DFT results

Al4 Ni3 Pt1 in P4/mmm, No. 123, neutral Al antisite on the Pt site, 32-atom host supercell / r²SCAN / density of states N(E) averaged over approximately EF ± 0.4 eV: 0.365 states/eV per atom
Fe1 Ni3 in P4/mmm, No. 123, Ga substituting for Fe, 25% Ga doping, +2.4% biaxial strain in the (001) plane / r²SCAN / density of states N(E) averaged over approximately EF ± 0.4 eV: 0.585 states/eV per atom / spin polarization near EF: -47.53 % / cell spin magnetic moment: 16.75 μ_B / maximum spin magnetic moment on a single atom: 3.149 μ_B
RuCuAl4 in I422, Si substituting for Al, 1 in 16 / r²SCAN+rVV10 / density of states N(E) averaged over approximately EF ± 0.4 eV: 0.440 states/eV per atom
Al1 Cu1 Rh2 in Pmm2, No. 25 / PBEsol / density of states N(E) averaged over approximately EF ± 0.4 eV: 0.855 states/eV per atom
Ba2 Cu1 O2 Te1 in P4/mmm, No. 123, Fe substituting for Cu, site fraction 1/4 / PBE (remark: doubtful) / density of states N(E) averaged over approximately EF ± 0.4 eV: 0.322 states/eV per atom / spin polarization near EF: -22.99 %
Al4 Cu15 in P4/mmm, No. 123, Li substituting for Cu (site 5 of 6), 3.33% Li substitution / r²SCAN+rVV10 / density of states N(E) averaged over approximately EF ± 0.4 eV: 0.292 states/eV per atom
Nb4CN3 in Pm-3m / PBEsol / density of states N(E) averaged over approximately EF ± 0.4 eV: 0.473 states/eV per atom
ZrTiSi2 in Pmc21, Hf substituting for Zr, 25% Hf / rSCAN / density of states N(E) averaged over approximately EF ± 0.4 eV: 0.341 states/eV per atom
Sn7Si in P-43m / PBEsol+D3(BJ) / density of states N(E) averaged over approximately EF ± 0.4 eV: 0.090 states/eV per atom
S4 Se2 Sn3 Te2 Ti1 in C2/m, No. 12 / PBEsol / density of states N(E) averaged over approximately EF ± 0.4 eV: 0.357 states/eV per atom / E_mix (ref. TiSn3S4Te4 and TiSn3S4Se4, both C2/m): -5.846 meV per atom
Fe3Co2Ni in P4/mmm, under -3% of biaxial strain in the (001) plane / r²SCAN / density of states N(E) averaged over approximately EF ± 0.4 eV: 0.718 states/eV per atom / spin polarization near EF: -63.01 % / maximum spin magnetic moment on a single atom: 3.050 μ_B
Ag4 Au1 In3 in P-6m2, No. 187, Mg substituting for In (next to 12 In), site fraction 1/12 / PBE (remark: doubtful) / density of states N(E) averaged over approximately EF ± 0.4 eV: 0.297 states/eV per atom
C5 N1 Ti6 in P-3m1, No. 164 / r²SCAN / density of states N(E) averaged over approximately EF ± 0.4 eV: 0.185 states/eV per atom
N4 Sc1 Ti3 in R-3m, No. 166 / r²SCAN+D3(BJ)-ATM / density of states N(E) averaged over approximately EF ± 0.4 eV: 0.347 states/eV per atom
C5 Hf4 W1 in R-3m, No. 166, Ti substituting for Hf (site 1 of 2), site fraction 1/12 / r²SCAN / density of states N(E) averaged over approximately EF ± 0.4 eV: 0.173 states/eV per atom
Ba4 Ge3 Si5 in C2, No. 5 / PBE / density of states N(E) averaged over approximately EF ± 0.4 eV: 0.318 states/eV per atom